We ran DFT (LDA) on Ba4PBiO [I4mm] and found that its theoretical band gap is 0.78 eV.
When the (001) surface of NbPt2Pd6 [C2/m] (11.8 Å film) is calculated with DFT-PBEsol, the surface energy is 1.82 J/m2.
We ran DFT-r2SCAN on a Cd-for-Nb substitution in D022 Al3Nb (20% Cd) and found that its density of states within about 0.4 eV of the Fermi level is 0.316 states/eV per atom.
When FeCd4OTe3Se [P1] is calculated with DFT-PBEsol, the density of states within about 0.4 eV of the Fermi level is 0.343 states/eV per atom, the spin polarisation near the Fermi level is -82.54 %, the largest spin moment on one atom is 3.128 μB and the energy of mixing from Cd4FeOSe4 and Cd4FeOTe4 in the I-4 structure is 3.536 meV/atom.
We ran MS1 on the (11-20) surface plane of ZnBeS2 [Cm] (5.4 Å film) and found that its theoretical band gap is 2.94 eV.
We ran DFT-PBEsol on a neutral Ti-on-Bi antisite in Ti4CuBi2 [C2/c] (28-atom cell, from the pure elements) and found that its formation energy is 1.61 eV.
We ran DFT-PBEsol on a Cu-for-Co substitution in CoFe2 [P-6m2] (1 in 18) (remark: doubtful: it relaxed to a cell whose proportions differ from the given one's by over 8%) and found that its substitution energy is 0.31 eV.
When the (110) surface plane of AlPtCoIr [P4mm] (5.9 Å film) is calculated with DFT-PBEsol, the net magnetic moment is 0.57 μB/atom.
We ran DFT (LDA) on the (001) surface of ZnGeO3 [Pnma] (10.0 Å film) and found that its theoretical smallest direct gap is 1.575 eV.
We ran vdW-DF-C09 on Mg2Nb2O7 [C2/m] and found that its mean electron effective mass is 1.92 m_e.
When the (100) surface of Mg2Cd3S3Se2 [Imm2] (8.3 Å film) is calculated with vdW-DF-cx, the electron affinity is 4.12 eV.
When β′-Mg9Si5 is calculated with MS-PBEl (remark: doubtful: it includes the strain energy of another functional's geometry), the formation energy is -0.10 eV/atom.